tetragonal Er3Mg2 intermetallic (space group I4/mmm), non-spin-polarized
functional: PBE
formation energy: -0.04 eV per atom

hexagonal Cu4 Na4 S1 Se3 (space group P-6m2)
functional: r2SCAN
formation energy: -0.74 eV per atom

trigonal francium sodium lanthanum chloride (Fr2NaLaCl6) (space group P-3m1)
functional: r²SCAN0
formation energy: -2.46 eV per atom

rhombohedral B3 Ni2 S3 (space group R-3)
functional: PBE
formation energy: 0.09 eV per atom

tetragonal copper iron tin sulfide (Cu6Fe2SnS8) (space group P-4m2)
functional: PBE
formation energy: -0.35 eV per atom

Cu3O2(ClO4)2 (space group R-3m)
functional: r²SCAN+rVV10
formation energy: -0.18 eV per atom

monoclinic B3 Cs1 S5 (space group C2)
functional: PBE
formation energy: -0.64 eV per atom

Lu2O2Se (space group P-3m1)
functional: rev-vdW-DF2
formation energy: -3.17 eV per atom

tetragonal strontium manganese osmium oxide (Sr2MnOsO6) (space group I-4)
functional: r2SCAN
formation energy: -2.31 eV per atom

trigonal lanthanum nickel iodide (LaNiI) (space group P-3m1)
functional: r²SCAN+rVV10
formation energy: -0.96 eV per atom

orthorhombic iridium copper boride (IrCuB) (space group Fddd)
functional: PBE
formation energy: -0.13 eV per atom

orthorhombic ZrRh intermetallic (space group Pnma)
functional: r2SCAN
formation energy: -0.87 eV per atom